Formula	Space group	Case	Theory	me* [mₑ]
LuNbO4	P21	-	DFT-PBE	2.23
calcite-type MnCO3	-	-0.5% biaxial strain in the (10-10) plane	DFT-PBE	1.62